crystal  space group  case  theory  remark  result  experiment
Au2Mo  Fd-3m, #227  -  DFT-PBEsol  -  density of states within about 0.2 eV of the Fermi level 1.065 states/eV per atom; Drude plasma energy (mean over directions) 4.278 eV  -
Ru2TiMoSi4  Pm  -  DFT-r2SCAN  -  density of states within about 0.2 eV of the Fermi level 0.583 states/eV per atom  -
MoS4Ti  R3m, #160  -  DFT (LDA)  -  density of states within about 0.2 eV of the Fermi level 0.314 states/eV per atom  -
Lu2HfN3  P-3m1  on the lattice of Y2HfN3  DFT-PBEsol  -  density of states within about 0.2 eV of the Fermi level 0.175 states/eV per atom  -
Hf3N2  R-3m, #166  on the lattice of Ti3N2  DFT (LDA)  -  density of states within about 0.2 eV of the Fermi level 0.330 states/eV per atom  -
SrAlF6  Fm-3m  -  PBEsol+D3(BJ)  -  density of states within about 0.2 eV of the Fermi level 1.619 states/eV per atom  -
ordered RuGa0.5Al0.5  Fm-3m, #225  -  DFT-r2SCAN  -  density of states within about 0.2 eV of the Fermi level 0.797 states/eV per atom; mean Fermi velocity 5.230 10⁵ m/s; Drude plasma energy (mean over directions) 7.269 eV; resistivity times mean free path, ρλ (mean over directions) 6.012 10⁻¹⁶ Ω m²  -
Au2InSb  Pm, #6  +1.5% uniaxial strain along [010], other dimensions held  DFT-HSE06  doubtful: it relaxed to a cell whose proportions differ from the given one's by over 8%  density of states within about 0.2 eV of the Fermi level 0.336 states/eV per atom; mean Fermi velocity 10.05 10⁵ m/s; energy relative to the unstrained cell 1.487 meV/atom; uniaxial stress, positive in tension 1.427 GPa  -
TaAuCuZn  F-43m  on the lattice of HfAuCuZn  DFT-PBEsol  -  density of states within about 0.2 eV of the Fermi level 0.465 states/eV per atom; mean Fermi velocity 4.537 10⁵ m/s; Drude plasma energy (mean over directions) 4.518 eV; resistivity times mean free path, ρλ (mean over directions) 12.79 10⁻¹⁶ Ω m²  -
Al2CuRh2  P3m1, #156  -  HSE12s  -  density of states within about 0.2 eV of the Fermi level 0.249 states/eV per atom  -
CN4Ru4Ta  P3m1, #156  on the lattice of TaMo4CN4  rSCAN  -  density of states within about 0.2 eV of the Fermi level 0.773 states/eV per atom  -
GePtTi  P-62m, #189  -  DFT-PBEsol  -  density of states within about 0.2 eV of the Fermi level 0.561 states/eV per atom; shear modulus (Hill average) 60.23 GPa; Young's modulus (Hill average) 163.3 GPa; elastic constant C11 263.5 GPa; elastic constant C12 177.8 GPa; elastic constant C13 144.9 GPa  -
CmNi2  Fd-3m, #227  -  TM  -  density of states within about 0.2 eV of the Fermi level 0.460 states/eV per atom; largest spin moment on one atom 6.622 μB  -
Ta4WNb  P4/mmm  -  DFT-HSE06  -  density of states within about 0.2 eV of the Fermi level 0.960 states/eV per atom  -
Ba2CuO3  Immm  -0.5% uniaxial strain along [001]  r²SCAN+rVV10  -  density of states within about 0.2 eV of the Fermi level 0.112 states/eV per atom; energy relative to the unstrained cell 0.188 meV/atom; uniaxial stress, positive in tension -0.713 GPa  -
Al2BaLaO6  Fm-3m, #225  -  OFR2  -  density of states within about 0.2 eV of the Fermi level 0.779 states/eV per atom  -
AgP2Sr2Zn  P-6m2, #187  -  SCAN  -  density of states within about 0.2 eV of the Fermi level 0.497 states/eV per atom  -
Mn2N  P63/mmc  +1.2% biaxial strain in the (0001) plane  HSE12s  -  density of states within about 0.2 eV of the Fermi level 0.312 states/eV per atom; energy relative to the unstrained cell 3.824 meV/atom; mean in-plane stress, positive in tension 6.102 GPa  -
Au2InSn  I-4m2, #119  on the lattice of Au2PdSn  DFT (LDA)  -  density of states within about 0.2 eV of the Fermi level 0.336 states/eV per atom; mean Fermi velocity 10.67 10⁵ m/s  -
Ge2LaNi2Zr  P-3m1, #164  -  DFT-PBEsol  -  density of states within about 0.2 eV of the Fermi level 0.597 states/eV per atom  -
rhombohedral FeLaO3  -  -  vdW-DF-C09  -  density of states within about 0.2 eV of the Fermi level 0.617 states/eV per atom; spin polarisation near the Fermi level -48.51 %; largest spin moment on one atom 3.160 μB  FeLaO3 (Pnma): ordered moment = 4.6 μB (for Fe)
BaCd3Pt  I4mm, #107  -  DFT-PBEsol  -  density of states within about 0.2 eV of the Fermi level 0.491 states/eV per atom  -
AuTiZn2  P4/mmm, #123  -  DFT-HSE06  -  density of states within about 0.2 eV of the Fermi level 0.617 states/eV per atom; mean Fermi velocity 5.352 10⁵ m/s  -
Fe6Ga2C  P4/mmm  -  DFT-PBEsol  -  density of states within about 0.2 eV of the Fermi level 0.743 states/eV per atom; spin polarisation near the Fermi level -60.61 %; largest spin moment on one atom 2.249 μB  -